Simulation summary

[DFT-r2SCAN] 2H-cadmium iodide: calculated density = 5.30 g/cm^3, decomposition energy ΔE_d (compound minus competing phases) = -79 meV per atom, atomization energy per atom = 1.92 eV per atom; vs measured: density 5.67 g/cm³ (α (C6)), cohesive energy 126 kcal/mol, or 1.821 eV per atom (CdI2 type)
[r2SCAN+rVV10] Zn2PI [R-3m, no. 166]: net magnetic moment μ = 0.0 μB/atom